{"compound": "RuYP", "space_group": "P4/nmm", "method": "DFT (r2SCAN)", "ΔE_f [eV per atom]": -1.10}
{"compound": "Cr₂Mn₂CuO₈", "space_group": "Imm2", "method": "DFT (r2SCAN)", "ΔE_f [eV per atom]": -1.94}
{"compound": "Cd₂Sr", "space_group": "P6₃/mmc", "method": "DFT (r2SCAN)", "theoretical density [g cm⁻³]": 6.30, "energy relative to the most stable decomposition products [meV per atom]": 29, "E_coh [eV per atom]": 1.66, "density of states at the Fermi level [per eV per atom]": 0.53}
{"compound": "Mg₂Sr₂LiN₃", "space_group": "P6₃/mmc", "method": "r2SCAN+rVV10", "magnetic moment per atom [μB per atom]": 0.00}
{"compound": "MnKO₂", "space_group": "C2/m", "method": "DFT (r2SCAN)", "magnetic moment per atom [μB per atom]": 1.00}
{"compound": "PbRbSb", "space_group": "P6₃mc", "method": "hybrid DFT (HSE06)", "calculated smallest direct gap [eV]": 0.81}
{"compound": "SrSm2Al2O7", "space_group": "I4/mmm", "method": "DFT (r2SCAN)", "theoretical density [g cm⁻³]": 6.71, "energy relative to the most stable decomposition products [meV per atom]": -18}
{"compound": "SnPt₂Y", "space_group": "P6₃/mmc", "method": "DFT (PBE)", "V/N [Å³ per atom]": 20.6}